Calculated properties

Formula	Symmetry	Theory	Formation energy [eV per atom]
Lu₅SbBi₄	I4/m	DFT (r2SCAN)	-0.99
Ca3In3Si2TaO14	P321	DFT (r2SCAN)	-2.78